We ran transition-state theory on HSE06-D3(BJ)//r²SCAN+rVV10 on the reaction [C5HF6O2]* + Hf(NMe2)4 → NMe2* + [C5HF6O2]Hf(NMe2)3* (Hf(NMe2)4 = tetrakis(dimethylamido)hafnium) at a full inhibitor layer of hexafluoroacetylacetone (enol) (bound by Hhfac + OH* → C5HO2F6* + H2O; 2.5 per nm²) on amorphous HfO2 surface bearing 6.7 OH groups per nm² (1.19 nm² cell, gas at 10 Pa) (remark: not checked against measurements; from a constrained structure, not a true saddle; one patch of a glass that a learned potential made; the final products' energy is unknown; with estimated vibrations) and found that its log10(r_net / s⁻¹) per site at 150 °C, competing reactions neglected is -47.8, its log10(r_net / s⁻¹) per site at 250 °C, competing reactions neglected is -40.0 and its log10(r_net / s⁻¹) per site at 350 °C, competing reactions neglected is -34.6. When the reaction [C5H7O2]* + Ru(dmbd)(CO)3 → [C5H7O2]Ru(dmbd)(CO)2* + CO (Ru(dmbd)(CO)3 = tricarbonyl(2,3-dimethylbutadiene)ruthenium) at a full inhibitor layer of acetylacetone (enol) (bound by Hacac + NH2* → C5H7O2* + NH3; 3.4 per nm²) on a-Si3N4 with 4.3 NH2/nm² and 4.3 NH/nm² (1.16 nm² cell, gas at 10 Pa) is calculated with transition-state theory on r²SCAN+rVV10 (remark: not checked against measurements; an unconfirmed saddle; its edge-sharing tetrahedra may be unusually reactive; one patch of a glass that a learned potential made; the slab has a lower form; with estimated vibrations), the log10(r_net / s⁻¹) per site at 150 °C, competing reactions neglected is -13.0, the log10(r_net / s⁻¹) per site at 250 °C, competing reactions neglected is -10.6 and the log10(r_net / s⁻¹) per site at 350 °C, competing reactions neglected is -9.0. When the reaction O-H* + TiBr4 → O-TiBr3* + HBr on amorphous SiO2 surface bearing 4.1 OH groups per nm² (1.45 nm² cell, gas at 10 Pa) is calculated with transition-state theory on rev-vdW-DF2//r²SCAN+rVV10 (remark: this method missed its lab check on sticking probabilities; a higher saddle may lie on the way; a lower path may exist; one patch of a glass that a learned potential made; the adsorbed and transition states count from slightly different forms of the surface; the slab has a lower form), the log10(r_net / s⁻¹) per site at 150 °C, competing reactions neglected is 0.4, the log10(r_net / s⁻¹) per site at 250 °C, competing reactions neglected is 0.1, the log10(r_net / s⁻¹) per site at 350 °C, competing reactions neglected is -0.1 and the log10(r_net / s⁻¹) per site at 450 °C, competing reactions neglected is -0.2. When the reaction Ru(EtCp)2 → Ru(EtCp)* + EtCp* (Ru(EtCp)2 = bis(ethylcyclopentadienyl)ruthenium) on bare W(110) (1.13 nm² cell, gas at 10 Pa) is calculated with transition-state theory on r²SCAN+rVV10 (remark: this method missed its lab check on sticking probabilities; a higher saddle may lie on the way; crowded by its periodic images; the adsorbed molecule has a nearly broken bond; the product can fall back, so it assumes a further step that takes 1 s; with estimated vibrations), the log10(r_net / s⁻¹) per site at 150 °C, competing reactions neglected is -0.6, the log10(r_net / s⁻¹) per site at 250 °C, competing reactions neglected is -0.5, the log10(r_net / s⁻¹) per site at 350 °C, competing reactions neglected is -0.4 and the log10(r_net / s⁻¹) per site at 450 °C, competing reactions neglected is -0.4. When the reaction Hf(OtBu)4 → C16H35HfO4* + H* (by C-H scission; Hf(OtBu)4 = tetrakis(tert-butoxo)hafnium) at a full inhibitor layer of pyridine (bound by pyridine → pyridine*; 2.5 per nm²), less one molecule per cell, on clean Ru(0001) (1.57 nm² cell, gas at 10 Pa) is calculated with transition-state theory on r²SCAN+rVV10 (remark: not checked against measurements; assumes that the H is carried off; with estimated vibrations), the log10(r_net / s⁻¹) per site at 150 °C, competing reactions neglected is 2.7, the log10(r_net / s⁻¹) per site at 250 °C, competing reactions neglected is 1.1 and the log10(r_net / s⁻¹) per site at 350 °C, competing reactions neglected is 0.0. We ran transition-state theory on rev-vdW-DF2//r²SCAN+rVV10 on the reaction H2 → H* + H* on clean Co(0001) (0.84 nm² cell, gas at 10 Pa) (remark: r2SCAN+rVV10 missed its lab check on barriers; assumes that the H is carried off) and found that its log10(r_net / s⁻¹) per site at 150 °C, competing reactions neglected is 5.2, its log10(r_net / s⁻¹) per site at 250 °C, competing reactions neglected is 5.2, its log10(r_net / s⁻¹) per site at 350 °C, competing reactions neglected is 5.1 and its log10(r_net / s⁻¹) per site at 450 °C, competing reactions neglected is 5.0. When the reaction RuO4 → RuO3* + O* at a full inhibitor layer of 1,2,4-triazole (bound by triazole → C2H2N3* + ½ H2; 5.4 per nm²), less one molecule per cell, on clean Cu(111) (1.48 nm² cell, gas at 10 Pa) is calculated with transition-state theory on r²SCAN+rVV10 (remark: not checked against measurements; an unconfirmed saddle; the inhibitors move aside, over an unknown barrier; the product can fall back, so it assumes a further step that takes 1 s; with estimated vibrations), the log10(r_net / s⁻¹) per site at 150 °C, competing reactions neglected is -6.3, the log10(r_net / s⁻¹) per site at 250 °C, competing reactions neglected is -4.9 and the log10(r_net / s⁻¹) per site at 350 °C, competing reactions neglected is -4.0. When the reaction Ru(EtCp)2 → Ru(EtCp)* + EtCp* (Ru(EtCp)2 = bis(ethylcyclopentadienyl)ruthenium) at a full inhibitor layer of pyridine (bound by pyridine → C5H4N* + ½ H2; 4.6 per nm²) on clean Mo(110) (1.54 nm² cell, gas at 10 Pa) is calculated with transition-state theory on optB88-vdW//r²SCAN+rVV10 (remark: not checked against measurements; from a constrained structure, not a true saddle; the final products' energy is unknown; with estimated vibrations), the log10(r_net / s⁻¹) per site at 150 °C, competing reactions neglected is -71.2, the log10(r_net / s⁻¹) per site at 250 °C, competing reactions neglected is -57.9 and the log10(r_net / s⁻¹) per site at 350 °C, competing reactions neglected is -48.8.